When K₃SrPu₂O₉ (Cm, no. 8) is calculated with DFT-r2SCAN, the volume is 16.3 Å³/atom.
We ran r²SCAN+rVV10 on C12H12Br2N2Zn (P-1) and found that its elastic constant (C45) is 2.7 GPa, its elastic constant (C46) is -0.1 GPa and its elastic constant (C56) is 0.4 GPa.
When Mg₅Sb (Cmmm, no. 65) is calculated with DFT-r2SCAN, the elastic constant (C11) is 62.2 GPa, the elastic constant (C12) is 32.3 GPa, the elastic constant (C13) is 38.8 GPa, the elastic constant (C22) is 67.0 GPa, the elastic constant (C23) is 33.9 GPa and the elastic constant (C33) is 58.3 GPa.
We ran DFT-r2SCAN on YNiZn (P6̄2m, no. 189) and found that its absorption of a small sphere in water (400 to 700 nm) is 17 μm²/μm³ and its absorption of a small sphere in water (700 to 1350 nm) is 5.5 μm²/μm³.
When K₃USe₄ (P2/c, no. 13) is calculated with r²SCAN+rVV10, the largest spin moment within a sphere is 1.34 μB.
When Na₄TlF₅ (C2/m, no. 12) is calculated with DFT-r2SCAN, the volume is 14.2 Å³/atom.
We ran DFT-r2SCAN on BaSrO₂ (R3̄m, no. 166) and found that its elastic constant (C11) is 141 GPa, its elastic constant (C12) is 51.6 GPa, its elastic constant (C13) is 54.9 GPa, its elastic constant (C33) is 146 GPa, its elastic constant (C44) is 49.0 GPa and its elastic constant (C14) is 4.6 GPa.
We ran r²SCAN+U+rVV10 shifted to the HSE06 gap on HgMn₃Cl₈ (R3̄m, no. 166) and found that its refractive index at 589 nm (across c) is 1.93 and its refractive index at 589 nm (along c) is 1.86.